Simulation summary

| Compound | Case | Method | Remark | Result |
|---|---|---|---|---|
| Si(001)-(2×1):Cl with a single Ge atom directly beneath the reaction site | reaction SiH4(g) + Cl* → H* + SiH3Cl(g) (exchange with a surface group; the two bonds swap partners) at a surface Si atom, 2.36 nm² supercell | ωB97M-V//r2SCAN+rVV10 with a CCSD(T) cluster correction | not checked against measurements; includes a rearrangement after desorption | desorption energy of the gaseous product 0.05 eV |
| bare (10-10) surface of GaN | etch step *NH2 + *NH → *N + NH3(g) (NH3 forming from NH2 and a neighbouring NH; once the site has reacted with 3 HF), cell area 0.99 nm² | HSE06-D3(BJ)//r2SCAN+rVV10 | not checked against measurements; a better way to the gas may need less | desorption energy of the gaseous product 1.93 eV |
| α-quartz SiO2(0001) with 9.7 geminal silanols per nm² | etch step (*O)2Si(OH)2 + HF(g) + H2O(g) → (*O)SiF(OH)2 + *OH + H2O(g) (HF breaking the Si-O back bond, with H2O as the proton's relay), 1.44 nm² cell | r2SCAN+rVV10 | not checked against measurements; a better way to the gas may need less | desorption energy of the gaseous product 0.68 eV |
| β-Si₃N₄(0001) with 6.0 surface NH₂ and 6.0 surface NH species per square nanometre | reaction N-Ti(NMe2)3* + NH3 → N-Ti(NH2)(NMe2)2* + HNMe2 (co-reactant's ligand exchange; following N-H* + Ti(NMe2)4 → N-Ti(NMe2)3* + HNMe2; the grafted Ti is bonded to one NH of the surface), 1.50 nm² supercell | HSE06-D3(BJ)//r2SCAN+rVV10 | not checked against measurements; includes a rearrangement after desorption | desorption energy of the gaseous product -0.28 eV |
| hydroxylated monoclinic HfO2(-111), with 2.3 terminal OH and 2.3 bridging OH per nm² | reaction O-H* + Hf(NEt2)4 → O-Hf(NEt2)3* + HNEt2 (first ligand exchange), 1.31 nm² cell | ωB97M-V//r2SCAN+rVV10 | not checked against measurements; includes a rearrangement after desorption | desorption energy of the gaseous product -0.41 eV |
| Ta(110) with a terrace F coverage of 3.3 nm⁻² | etch step *TaOF2 + *F → TaOF3(g) (the Ta is an adatom, and takes F from the terrace), 1.23 nm² supercell | rev-vdW-DF2//r2SCAN+rVV10 | not checked against measurements | desorption energy of the gaseous product (from its lowest adsorbed form found) 3.14 eV |
| Si(001)-(2×1):H at an in-plane strain of +3.0% | reaction H* + H* → H2(g) (recombinative desorption; both atoms leave one Si atom) with both atoms from the first of two neighbouring top atoms that aren't dimerised (SiH-H and SiH-H), 2.51 nm² supercell | ωB97M-V//r2SCAN+rVV10 | not checked against measurements; includes a rearrangement after desorption | desorption energy of the gaseous product -0.07 eV |
| Ru(0001) with 4.0 F per nm² on its terrace | etch step *RuO3 + *F → RuO3F(g) (the Ru is an adatom, and takes F from the terrace), 1.01 nm² cell | r2SCAN+rVV10 | not checked against measurements; other bonds change too; the open-shell product is less sure; the path was followed in a higher electronic state | desorption energy of the gaseous product 5.77 eV |